formula & space group & case & functional & result \\
\hline
Pb4CdS5 & R-3m & - & PET-MAD-S 1.6 (machine-learned potential) & elastic constant C44 32.84 GPa; Poisson's ratio (Hill average) 0.331; longitudinal speed of sound in a polycrystal 3.535 km/s; transverse speed of sound in a polycrystal 1.778 km/s; elastic Debye temperature 202.1 K \\
FeO$_{2}$Br & C2/m & at the lattice parameters of FeO$_{2}$I & HSE06 hybrid DFT & net moment 0.00 μB per atom \\
Hf$_{3}$Ga$_{3}$Al$_{2}$ & Pmmm & - & r²SCAN+SOC & volume 17.6 Å³ per atom \\
PbFCl-type CaFCl & - & +2.4% biaxial strain in (001), no Poisson relaxation & GW (G0W0@LDA) & calculated smallest direct gap 8.611 eV \\